DFT results

With r2SCAN shifted to the HSE06 gap, we obtain for V2MoO8 (C2/m) a 589 nm refractive index for polarization 20° off the c-axis of 2.95, a refractive index at 589 nm for light polarized at 21° to a of 3.01 and a n<sub>b</sub>(589 nm) of 3.19.
With r2SCAN+U, we obtain for monoclinic RbNaPu<sub>2</sub>I<sub>8</sub> (P2/m) a computed bandgap energy of 1.37 eV.
With DFT (r2SCAN), we obtain for cubic U<sub>3</sub>Ir<sub>3</sub>Sb<sub>4</sub> (I-43d) a computed band gap including spin-orbit coupling of 0.00 eV.
Calculations on tetragonal Cu<sub>2</sub>NiAsS<sub>4</sub> (I-42m) with hybrid DFT (HSE06) yield a maximum absolute local magnetic moment on Ni (atomic-sphere integration) of 0.91 μB.
With r2SCAN+rVV10, we obtain for monoclinic Na<sub>2</sub>YUTe<sub>4</sub> (P2/m) a distance between the nearest yttrium and tellurium atoms of 3.10 angstrom, a distance between the nearest uranium and tellurium atoms of 3.16 angstrom and a distance between the nearest sodium and tellurium atoms of 3.19 angstrom.
With r2SCAN+rVV10, we obtain for monoclinic La<sub>2</sub>Y<sub>2</sub>S<sub>3</sub> (C2/m) a C11 of 98.6 GPa, a C12 of 51.5 GPa, a C13 of 56.4 GPa, a C22 of 118 GPa, a C23 of 40.1 GPa and a C33 of 139 GPa.
Calculations on Ba5Au2O2 (C2/m) with r2SCAN+rVV10 yield an ε<sub>2</sub>^inter(0.5 eV) of 37, an ε<sub>2</sub>^inter(0.75 eV) of 26, an ε<sub>2</sub>^inter(1 eV) of 16, an ε<sub>2</sub>^inter(1.25 eV) of 13, an ε<sub>2</sub>^inter(1.5 eV) of 9.9 and an ε<sub>2</sub>^inter(2 eV) of 4.9.
With DFT (r2SCAN), we obtain for ruthenium-99 Mössbauer spectra of orthorhombic Y<sub>4</sub>Ru<sub>3</sub>Rh (Pmmm) an average isomer shift relative to Ru metal of -0.21 mm/s.
With r2SCAN+rVV10, we obtain for hexagonal La<sub>6</sub>NiAs<sub>2</sub> (P-62m) a resistivity–mean free path product along the worst axis of 39.6 ×10⁻¹⁶ Ω m².
Calculations on tetragonal CoPt<sub>6</sub>Zn (P4/mmm) with DFT (r2SCAN) yield a resistivity–mean free path product along the worst axis of 9.04 ×10⁻¹⁶ Ω m² and a spin polarization of the current of 20 %.
With DFT (r2SCAN), we obtain for PdAuZn4 (C2/m) a DOS(E<sub>F</sub>) of 0.25 per eV per atom.
Calculations on triclinic C<sub>18</sub>H<sub>16</sub>O<sub>3</sub> (P-1) with r2SCAN+rVV10 yield an energy above the convex hull of 189 meV/atom, a cohesive energy of the solid of 5.15 eV per atom and a density of 1.38 g/cm^3.
With DFT (r2SCAN), we obtain for orthorhombic MgCu<sub>2</sub>Ag (Pmmn) an electron occupation of the 3d subshell per copper atom of 9.8, a centroid of the occupied Cu 3d PDOS (E<sub>F</sub> = 0) of -2.89 eV, an electron occupation of the 4d subshell per silver atom of 9.9 and a centroid of the occupied Ag 4d PDOS (E<sub>F</sub> = 0) of -5.53 eV.
Calculations on monoclinic PbYF<sub>5</sub> (C2/c) with DFT (r2SCAN) yield an energy above the convex hull of 20 meV/atom, a cohesive energy of the solid of 5.28 eV per atom, a density of 6.63 g/cm^3 and a spin-orbit-corrected formation energy per atom of -3.605 eV per atom.
With r2SCAN+rVV10, we obtain for triclinic C<sub>12</sub>H<sub>8</sub>CuN<sub>4</sub>O<sub>2</sub> (P-1) a conduction-band effective mass at 9° from [011] of 16 m_0.
Calculations on LaNiRhZn (R3m) with DFT (r2SCAN) yield a lightness (L*) of 79, a CIELAB a* of -1, a b* coordinate in CIELAB colour space of 1 and a CIELAB chroma of 2.
With DFT (r2SCAN), we obtain for TiTaVIr (Pmmm) an E<sub>form</sub> of -0.53 eV per atom.
Calculations on orthorhombic Ra<sub>2</sub>PbF<sub>6</sub> (Immm) with DFT (r2SCAN) yield a mean Bader charge on radium atoms of 1.75 e, a mean Bader charge on lead atoms of 1.62 e and a mean Bader charge on fluorine atoms of -0.85 e.
Calculations on CoPt2O6 (P-31m) with hybrid DFT (HSE06) yield a computed E<sub>g</sub> (one spin channel) of 3.25 eV.
With r2SCAN+rVV10, we obtain for In2UI4Cl2 (No. 12) an in-plane electron effective mass of 5.3 m_0, a density of states effective mass for electrons of 3.1 m_0, an effective density of states at the conduction band edge at 300 K of 1.3e+20 cm⁻³, a ΔE to next CB (same spin) of 0.04 eV, an E<sub>CBM</sub>(opposite spin) − E<sub>CBM</sub> of 0.86 eV and an effective mass of holes of 8.0 m_0.
Calculations on monoclinic Na<sub>4</sub>SrGe<sub>2</sub>Se<sub>6</sub> (C2) with r2SCAN+rVV10 yield an electron occupation of the 4s subshell per germanium atom of 1.3, an occupied Ge 4s band center relative to the valence band maximum of -8.78 eV, an electron occupation of the 4p subshell per germanium atom of 2.4, an electron occupation of the 4p subshell per selenium atom of 4.9 and an occupied Se 4p band center relative to the valence band maximum of -1.42 eV.
Calculations on trigonal Ho<sub>7</sub>Co<sub>6</sub>Sn<sub>23</sub> (P-3m1) with DFT (r2SCAN) yield a DOS at the Fermi level (SOC included) of 0.27 per eV per atom.
Calculations on orthorhombic Ba<sub>2</sub>Pd<sub>4</sub>Sn<sub>3</sub> (Cmce) with DFT (r2SCAN) yield an E<sub>form</sub> of -0.67 eV per atom.
Calculations on tetragonal Ba<sub>3</sub>Sn<sub>2</sub> (P4<sub>3</sub>2<sub>1</sub>2) with r2SCAN shifted to the HSE06 gap yield a n<sub>o</sub>(589 nm) of 3.57 and a c-axis refractive index at 589 nm of 3.13.
Calculations on UH4C8O6 (No. 2) with r2SCAN+rVV10 yield a zz component of the U electric-field-gradient tensor in its principal axis system of 101 ×10²¹ V/m² and a quadrupole asymmetry parameter for uranium of 0.11.
Calculations on iridium-193 Mössbauer spectra of orthorhombic Y<sub>2</sub>Ir<sub>3</sub>Pd<sub>2</sub>B<sub>4</sub> (Fmmm) with DFT (r2SCAN) yield an average isomer shift relative to Ir metal of 0.80 mm/s.
With DFT (r2SCAN), we obtain for trigonal MgZnPbAs<sub>2</sub> (P3m1) a magnitude of the Zn quadrupole coupling constant of 7.47 MHz, a position of the highest-frequency peak in the zinc NQR spectrum of 2.24 MHz, a zz component of the Pb electric-field-gradient tensor in its principal axis system of 1.77 ×10²¹ V/m² and a quadrupole asymmetry parameter for lead of 0.00.
With r2SCAN+rVV10, we obtain for monoclinic Bi<sub>11</sub>Sb (Cm) a G of 16.8 GPa, a tensile modulus of 43.4 GPa, a Poisson's coefficient ν of 0.29, a density of 9.54 g/cm^3, a bulk modulus B of 31.5 GPa and a universal anisotropy of 2.2.
Calculations on trigonal Rb<sub>3</sub>Zn<sub>2</sub>NiF<sub>9</sub> (P-3m1) with r2SCAN+U shifted to the HSE06 gap yield a static refractive index n(0) of 1.53, a high-frequency dielectric constant ε<sub>∞</sub> of 2.33, a n(589 nm) of 1.53, an optical anisotropy Δn in the long-wavelength limit of 0.000, a birefringence Δn at 589 nm of 0.001 and an Abbe number (ν<sub>d</sub>) of 87.
Calculations on tetragonal BaMnSbF (P4/nmm) with r2SCAN+rVV10 yield an electron occupation of the 5p subshell per antimony atom of 4.5, an occupied Sb 5p band center relative to the valence band maximum of -2.04 eV, an electron occupation of the 2p subshell per fluorine atom of 5.7 and an occupied F 2p band center relative to the valence band maximum of -5.79 eV.
Calculations on tetragonal RhPt<sub>2</sub>Au (P4/mmm) with DFT (r2SCAN) yield an ε<sub>2</sub>^inter(0.5 eV) of 94, an ε<sub>2</sub>^inter(0.75 eV) of 78, an ε<sub>2</sub>^inter(1 eV) of 63, an ε<sub>2</sub>^inter(1.25 eV) of 48, an ε<sub>2</sub>^inter(1.5 eV) of 38 and an ε<sub>2</sub>^inter(2 eV) of 23.
With DFT (r2SCAN), we obtain for Dy4Ni2InGe4 (C2/m) a C11 of 177 GPa, a C12 of 71.6 GPa, a C13 of 38.9 GPa, a C22 of 177 GPa, a C23 of 60.9 GPa and a C33 of 183 GPa.